BaPbI (R-3m), +3% uniaxial strain along [11-20], other dimensions held / rVV10 / energy relative to the unstrained cell 4.140 meV/atom / uniaxial stress, positive in tension 0.974 GPa
ilmenite-type lithium niobate, +0.5% biaxial strain parallel to (0001) / PET-OMat-S (machine-learned potential) / energy relative to the unstrained cell 0.486 meV/atom / mean in-plane stress, positive in tension 1.368 GPa
Cd3HgTl4Cl4 (I-42m), +2.4% biaxial strain in the (001) plane / hybrid DFT (HSE06) / energy relative to the unstrained cell 4.480 meV/atom / mean in-plane stress, positive in tension 0.914 GPa
SrZn2O3 (Immm), -1.5% biaxial strain in the (001) plane / DFT-PBEsol / energy relative to the unstrained cell 4.006 meV/atom / mean in-plane stress, positive in tension -3.027 GPa
NiCo2RuSi8 (P4/mmm), +3% biaxial strain parallel to (001) / PET-OMat-S (machine-learned potential) / energy relative to the unstrained cell 14.11 meV/atom / mean in-plane stress, positive in tension 5.229 GPa
AlB2P2As (Imm2), +1% biaxial strain parallel to (100) / DFT-PBEsol / energy relative to the unstrained cell 2.720 meV/atom / mean in-plane stress, positive in tension 2.928 GPa
ordered Ga0.25Al0.75N (P3m1), uniaxially strained by -1.2% along [0001] / PET-MAD-S 1.6 (machine-learned potential) / energy relative to the unstrained cell 1.538 meV/atom / uniaxial stress, positive in tension -3.862 GPa
ordered Ta0.5Nb0.5Mo4 (Cmmm), +1% biaxial strain parallel to (001) / DFT-PBEsol / energy relative to the unstrained cell 3.554 meV/atom / mean in-plane stress, positive in tension 3.740 GPa
NbAsS (Immm), +3% uniaxial strain along [001], other dimensions held / SevenNet-0 (machine-learned potential) / energy relative to the unstrained cell 7.201 meV/atom / uniaxial stress, positive in tension 4.094 GPa
rock-salt SnSe (Fm-3m), +1.2% uniaxial strain along [110] / DFT-PBEsol / energy relative to the unstrained cell 0.700 meV/atom / uniaxial stress, positive in tension 0.715 GPa
TiGeO4 (I-4m2), ε_biax = -3.6% in the (110) plane, all other strains zero / PBEsol+U / energy relative to the unstrained cell 40.71 meV/atom / mean in-plane stress, positive in tension -17.10 GPa
NaLi2BiI6 (R3), -1.5% biaxial strain in the (0001) plane / AM05 / energy relative to the unstrained cell 1.488 meV/atom / mean in-plane stress, positive in tension -0.422 GPa
cadmium cyanamide (I-42d), +1.5% biaxial strain parallel to (100) / DFT (r2SCAN) / energy relative to the unstrained cell 1.364 meV/atom / mean in-plane stress, positive in tension 0.905 GPa
2H-tin disulfide (P-3m1), -4.5% biaxial strain parallel to (0001) / r2SCAN+D3(BJ) / energy relative to the unstrained cell 54.12 meV/atom / mean in-plane stress, positive in tension -8.974 GPa
Ruddlesden-Popper strontium orthotitanate, +0.5% biaxial strain parallel to (110) / DFT-PBEsol / energy relative to the unstrained cell 0.471 meV/atom / mean in-plane stress, positive in tension 1.350 GPa
hexagonal diamond Si (P63/mmc), +3% shear strain between [1-100] and [0001] / DFT (r2SCAN) / energy relative to the unstrained cell 3.020 meV/atom / shear stress 1.599 GPa
NbSc2LiO6 (R3), +4.5% biaxial strain parallel to (0001) / MACE-MPA-0 (machine-learned potential) / energy relative to the unstrained cell 39.78 meV/atom / mean in-plane stress, positive in tension 11.19 GPa
ZrLiNaSe3 (C2/m), -1.6% biaxial strain parallel to (001) / DFT (r2SCAN) / energy relative to the unstrained cell 3.600 meV/atom / mean in-plane stress, positive in tension -1.643 GPa
ordered CdS0.75Se0.125Te0.125 (R3m), uniaxially strained by -1% along [0001] / PET-OMAD-S (machine-learned potential) / energy relative to the unstrained cell 0.510 meV/atom / uniaxial stress, positive in tension -0.628 GPa
SnHfO4 (Cmmm), -1.5% biaxial strain parallel to (001) / DFT-PBEsol / energy relative to the unstrained cell 6.509 meV/atom / mean in-plane stress, positive in tension -5.405 GPa
ordered Al0.5In0.5GaS2Se (P1), uniaxially strained by +1.6% along [010] / DFT-PBEsol / energy relative to the unstrained cell 0.764 meV/atom / uniaxial stress, positive in tension 0.653 GPa
zinc telluride (P6422), +2.4% biaxial strain parallel to (11-20) / SevenNet-0+D3(BJ) (machine-learned potential) / energy relative to the unstrained cell 6.259 meV/atom / mean in-plane stress, positive in tension 1.658 GPa
ordered LiTaSe0.5S1.5 (P3m1), uniaxial ε_[1-100] = +1.5%, ε⊥ = 0 / DFT-PBEsol / energy relative to the unstrained cell 2.208 meV/atom / uniaxial stress, positive in tension 2.938 GPa
Hg2Zn2Se3Te (Cm), +1.2% biaxial strain in the (001) plane / Stillinger-Weber (force field) / energy relative to the unstrained cell 2.037 meV/atom / mean in-plane stress, positive in tension 1.003 GPa